DFT results

Within PET-OMAD-S+D3(BJ) (machine-learned potential), C$_3$H$_6$N$_2$S (space group P2$_1$/c) (at 1 gigapascals) (remark: doubtful: the cells may differ in a second way, such as a distortion that only some of them made, so their differences needn't come from the stated change) is found to have a lowest zone-center optical phonon frequency (negative if imaginary) of -38.90 cm^-1.
CoAl4Ni2Cu (space group P4mm) was studied in r2SCAN meta-GGA, where its lowest zone-center optical phonon frequency (negative if imaginary) equals 118.3 cm^-1.
Au$_5$Cu$_4$Ge$_2$Sb (space group P3m1) was studied in PET-OMat-S (machine-learned potential), where its lowest zone-center optical phonon frequency (negative if imaginary) equals 16.78 cm^-1.
NiCu$_5$Pd$_3$ (space group Imm2) was studied in SevenNet-0 (machine-learned potential), where its lowest zone-center optical phonon frequency (negative if imaginary) equals 94.73 cm^-1.
Within PET-MAD-S 1.6 (machine-learned potential), ordered PbSr$_{0.5}$Ca$_{0.5}$S$_2$ (space group P2/m) is found to have a lowest zone-center optical phonon frequency (negative if imaginary) of 41.73 cm^-1.
Nb$_6$MoCo$_5$ (space group Immm) was studied in SevenNet-0 (machine-learned potential), where its lowest zone-center optical phonon frequency (negative if imaginary) equals -132.7 cm^-1.
Within SevenNet-l3i5 (machine-learned potential), Rb$_2$TiCl$_5$ (space group P4/mmm) is found to have a lowest zone-center optical phonon frequency (negative if imaginary) of 36.79 cm^-1.
RuCo$_4$Al$_5$ (space group P4/mmm) was studied in DFT (PBEsol), where its lowest zone-center optical phonon frequency (negative if imaginary) equals 99.87 cm^-1.
Within EAM (force field), Ag7Cu (space group C2/m) is found to have a lowest zone-center optical phonon frequency (negative if imaginary) of 56.38 cm^-1.
Within PET-OMAD-S (machine-learned potential), Hf$_4$PtGa (space group I422) is found to have a lowest zone-center optical phonon frequency (negative if imaginary) of 69.34 cm^-1.
Within DFT (PBEsol), YCuSTe (space group P2$_1$/c) is found to have a lowest zone-center optical phonon frequency (negative if imaginary) of 56.58 cm^-1.
ScCu7O12 (space group Im-3) was studied in MACE-MPA-0 (machine-learned potential), where its lowest zone-center optical phonon frequency (negative if imaginary) equals -97.86 cm^-1.
YAu$_3$Si$_2$ (space group P6/mmm) was studied in PET-OMat-S (machine-learned potential), where its lowest zone-center optical phonon frequency (negative if imaginary) equals -59.30 cm^-1.
TiV$_4$Mo (space group F$\bar{4}$3m) was studied in PET-OMat-S (machine-learned potential), where its lowest zone-center optical phonon frequency (negative if imaginary) equals 172.8 cm^-1.
TiRu2Ni3Al4 (space group P4mm) was studied in SevenNet-0 (machine-learned potential), where its lowest zone-center optical phonon frequency (negative if imaginary) equals 63.82 cm^-1.
β-USi$_2$ (space group P6/mmm) (+3% (10$\bar{1}$0) biaxial strain) was studied in DFT (PBEsol), where its lowest zone-center optical phonon frequency (negative if imaginary) equals 166.7 cm^-1.
Within PET-OMAD-S (machine-learned potential), Zr3Rh2Pt (space group P4/mmm) is found to have a lowest zone-center optical phonon frequency (negative if imaginary) of 43.31 cm^-1.
Within HSE06 hybrid DFT, NbCu7 (space group Fm-3m) (remark: doubtful) is found to have a lowest zone-center optical phonon frequency (negative if imaginary) of 69.33 cm^-1.
A sheet of B2NP (on the lattice of B2NAs) was studied in SevenNet-0 (machine-learned potential), where its lowest zone-center optical phonon frequency (negative if imaginary) equals -174.5 cm^-1.
FePt2Mn (space group Pmmm) was studied in HSE06 hybrid DFT (remark: not the ground state; doubtful: it relaxed to a cell whose proportions differ from the given one's by over 8%), where its lowest zone-center optical phonon frequency (negative if imaginary) equals 92.94 cm^-1.
Within PET-OMat-S (machine-learned potential), Ni3Au2Ga (space group Cmmm) is found to have a lowest zone-center optical phonon frequency (negative if imaginary) of 81.87 cm^-1.
Within SevenNet-0 (machine-learned potential), SrAuSi$_2$ (space group Cmcm) is found to have a lowest zone-center optical phonon frequency (negative if imaginary) of 22.25 cm^-1.
Within r2SCAN meta-GGA, Co$_4$AgTi$_5$ (space group P4/mmm) (remark: doubtful) is found to have a lowest zone-center optical phonon frequency (negative if imaginary) of 62.77 cm^-1.
TaSi$_5$C$_6$ (space group P$\bar{4}$m2) was studied in DFT (PBEsol), where its lowest zone-center optical phonon frequency (negative if imaginary) equals 103.2 cm^-1.
Within r²SCAN+D3(BJ), C32H16O6 (space group P21/c) (at 1 GPa) is found to have a lowest zone-center optical phonon frequency (negative if imaginary) of 14.07 cm^-1.
Within GFN1-xTB (tight binding), Be$_4$ZnTe$_5$ (space group I$\bar{4}$m2) is found to have a lowest zone-center optical phonon frequency (negative if imaginary) of 62.63 cm^-1.
BeCu2I4 (space group I-42m) was studied in DFT (PBEsol), where its lowest zone-center optical phonon frequency (negative if imaginary) equals 51.18 cm^-1, its orientationally averaged electronic relative permittivity ε$_r$,∞ equals 5.472, its static refractive index n(0) averaged over directions equals 2.339 and its birefringence n$_∥$ − n$_⊥$ relative to the optic axis equals -0.006.
Co3Pb2Al (space group I4/mmm) was studied in PET-OMat-S (machine-learned potential), where its lowest zone-center optical phonon frequency (negative if imaginary) equals 24.86 cm^-1.
Within HSE06 hybrid DFT, Li7Pt2 (space group P-31m) is found to have a lowest zone-center optical phonon frequency (negative if imaginary) of 67.07 cm^-1.
ordered WPtS$_3$Te$_{0.5}$Se$_{0.5}$ (space group Cm) was studied in GFN1-xTB (tight binding), where its lowest zone-center optical phonon frequency (negative if imaginary) equals 38.56 cm^-1.
Within rVV10, GaBNSb (space group Cmm2) is found to have a lowest zone-center optical phonon frequency (negative if imaginary) of -89.11 cm^-1.
Within r2SCAN meta-GGA, CdHgSTe (space group P3m1) is found to have a lowest zone-center optical phonon frequency (negative if imaginary) of 24.56 cm^-1.